Formula, Space group, Case, Functional, Remark, Result
clean Pt(111), -, "band of the antisymmetric Mo-Cl stretch of Cl bonded to Mo (one mode per cell) at the reacting site after the step MoO2Cl2 → MoOCl2* + O*, A_cell = 1.1 nm²", r²SCAN+rVV10, the product may have lower forms, mean length of the stretching bonds 2.275 Å; Cartesian force constant between the bond's two atoms (along the bond) 11.7 eV/Å²
"amorphous mixed oxide of indium, gallium and zinc in the atomic proportions 3:2:1", -, "In atom (bonded to 7 O; 3.92 Å from the defect) at interstitial H (charge -1; as a hydroxyl; nearest metals In at 2.4 Å, Zn at 2.4 Å, In at 2.5 Å, Ga at 2.6 Å and In at 3.1 Å)", DFT-r2SCAN, "not checked against measurements; a learned potential made the glass; metals trap two of the electrons, and in HSE06 such forms are almost never as stable as charge +1; without the cell's charged background, about 0.2 eV higher per unit of positive charge; with the core hole its sign may differ", initial-state In 1s binding-energy shift (relative to its element's mean in the defect-free film) 0.30 eV; initial-state In 1s binding-energy shift (relative to the same atom without the defect) 0.02 eV
ordered Hf0.5Zr0.5O2, "Pc, no. 7", "N–Y complex (NO–YZr), polar orthorhombic phase, Hf and Zr in alternate (001) planes, charge +3, spin 1/2, on the O site with 1 Hf and 2 Zr at a mean 2.11 Å, about C1 symmetry, nucleus: O with 2 Hf at 2.13 to 2.23 Å and 2 Zr at 2.15 to 2.36 Å, 2.54 Å from the atom with the most spin", r²SCAN on HSE06 geometries, -, quadrupole coupling eQVzz/h of ¹⁷O -1.18 MHz; net spin on the atom (in its Voronoi cell) 0.019 electrons
the aqueous cleavage of the Si-Si bond of SiH(SiH3)2-SiH3 (a cluster model of silicon) by F⁻, -, "1 further explicit water, etchant at 1 mol/L, associative path", LC-ωPBE-D3(BJ)/SMD//B3LYP-D4, this method missed its lab check; with so few waters the barrier may be far off, "Gibbs energy barrier at 25 °C (largest rise from the reactants or any minimum reached first) 97.0 kJ/mol; log10 of the Eyring rate per bond in s⁻¹ (25 °C, 1 mol/L of etchant) -4.2"
reaction Al(CH3CH(CH2)CH3)(EtCp)* → Al(CH3CH(CH2)CH3)* + (EtCp)* on Al-terminated Ni2Al3(10-11), -, -, RPBE//rev-vdW-DF2, "this method puts whole depositions too far uphill; an adsorbate's ring lies on the surface, and has nearly left its metal", reaction energy (each species adsorbed separately) -1.03 eV
"thermal ALD of IrSi on Si-terminated IrSi(011) (axes b < a < c) from Ir(acac)3, then SiHCl3, then H2", -, "doses: 10 Pa for 2 s then 100 Pa for 10 s then 100 Pa for 10 s, with 5 s purges, acac: acetylacetonate", a mean-field microkinetic model on RPBE//rev-vdW-DF2 (worse than guessing on published processes), "this model missed its lab check; growth from the precursor alone may be false; the model has no sink for the precursor's carbon, so any that stays limits growth; some by-products' volatility is assumed; no growth of IrSi; that may be false, as this functional puts deposition too far uphill", net Ir growth per cycle (300 °C) 0.00 atoms/nm²; net Si growth per cycle (300 °C) 0.0090 atoms/nm²
(101) surface of α-cristobalite SiO2 with a single-silanol density of 4.9 nm⁻², -, "O atom (in C13H17O4Zr; bonded to C and O; accepting an H bond from O; one of 2 alike) of the adsorbed product of the step O-Zr(MeCp)2(OMe)* + O3 → O-Zr(MeCp)(OMe)(MeCpO3)* (earlier: Zr(MeCp)2Me(OMe) binds at O-H and loses Me as CH4), areal coverage of 0.61 per square nanometer", r²SCAN ΔSCF on r²SCAN+rVV10 geometries, not checked against measurements; the product may have lower forms, initial-state part of the O 1s shift (relative to O bonded to O in gaseous O3) -0.34 eV
amorphous indium-gallium oxide (2:1 In:Ga), -, "O atom (bonded to 1 In and 2 Ga; 2.93 Å from the defect) at an O vacancy holding two H (charge +2; as one H on metal and a hydroxyl; the missing O was bonded to 4 In; nearest metals In at 2.1 Å, In at 2.2 Å, In at 2.5 Å, In at 2.6 Å and Ga at 3.6 Å)", HSE06 on r²SCAN geometries, such values missed their lab check; a learned potential made the glass, quadrupole coupling C_Q of ¹⁷O 5.82 MHz
MgO, -, "Rh dopant on a Mg site (RhMg), charge -1, spin 1, about Oh symmetry, nucleus: O with 5 Mg at 1.97 to 2.09 Å and 1 Rh at 2.28 Å, 2.28 Å from the atom with the most spin, mean of 6 alike", DFT-HSE06, -, isotropic ¹⁷O hyperfine coupling a -29.8 MHz; axial ¹⁷O hyperfine coupling b (A∥ = a + 2b) -5.30 MHz; quadrupole coupling eQVzz/h of ¹⁷O -0.94 MHz; field-gradient asymmetry η 0.00; net spin on the atom (in its Voronoi cell) 0.058 electrons; net s spin on the atom (in its PAW sphere) 0.007 electrons
bare monoclinic ZrO2(-111), -, "surface Zr atom (bonded to 6 O, and to Br of the adsorbate; 1.3 Å below the adsorbate-free surface's top heavy atom; one of 3 alike) beside reacted SiBr4 (split into Br3Si (on O and Zr) and Br (on Zr)), coverage 0.75 per nm²", PBEsol ΔSCF on r²SCAN+rVV10 geometries, "its lab check passed, but had no case like this; its calibration, in a metal, may not carry over; other products may be lower; less sure for a transition metal in a compound", "core-level Zr 3d5/2 binding energy (from the vacuum level of the adsorbate-free surface, calibrated to one measured line) 186.38 eV"
bulk LaCl3, P63/m, etch reaction LaCl3(s) + 2 Hdmae(g) → LaCl(dmae)2(g) + 2 HCl(g) (dmae = 2-dimethylaminoethoxide), r²SCAN+rVV10, -, overall reaction energy per atom removed 3.38 eV
β-Ga2O3, -, "Be–F complex (BeGa–FO), charge +1, spin 1/2, on the Ga site with 4 O at a mean 1.84 Å and the O site with 3 Ga at a mean 1.91 Å, about C1 symmetry, nucleus: F with 1 Be at 1.71 Å, part of the defect, 2.63 Å from the atom with the most spin", PBEsol on HSE06 geometries, -, net spin on the atom (in its Voronoi cell) 0.007 electrons
bilayer of a-HfO2 on top of a-Al2O3, -, Al atom (bonded to 1 H at 1.64 Å and 3 O at 1.74 to 1.78 Å; bonded to the added H; 0.2 Å into the amorphous Al2O3 from the interface) at an O vacancy with added H (charge -1; 0.3 Å into the amorphous HfO2 from the interface) in a stack, r²SCAN ΔSCF on HSE06 geometries, atoms' shifts narrowly missed their lab check; one small model of the interface; includes a wider rearrangement of the stack; the frozen core made Al's shifts 12% off in test molecules, core-level Al 2p binding-energy shift (relative to the same atom without the defect) 0.04 eV
monoclinic HfO2, -, "Au dopant on a Hf site (AuHf), q = -3, Au displaced from the lattice site on relaxation, similar to a vacancy–interstitial complex", PBEsol (partly with r²SCAN force constants) + T-matrix, not checked against measurements; the defect's scattering is probably a little low; a charged defect's resonance can depend on the cell's size; the host's anharmonic force constants fit less well than usual, "lowest resonant phonon-scattering frequency (sharp or broad, from the scattering phase shifts) 1.5 THz"
N_O point defect close to the interface of amorphous HfO2 on amorphous In3GaZn2O8, -, "z = 2.6 Å into a-In3GaZn2O8 (z = 0 at interface 1), bonding neighbors: 3 In, 1 Zn", TASK, one site in one model; a metastable level in HSE06; the glass itself may hold the carrier; the same calculation in HSE06 missed its lab check, transition level above valence band of amorphous In3GaZn2O8 (0/-1) 0.52 eV
bare amorphous Al2O3, -, "reaction AlCl3* + CO(g) → AlCl3(CO)* at a top Al atom (originally bonded to 3 O), 1.11 nm² cell", RPBE//r²SCAN+rVV10, not checked against measurements; a state may be metastable; one patch of a glass that a learned potential made, reaction energy of the ligand's uptake 0.16 eV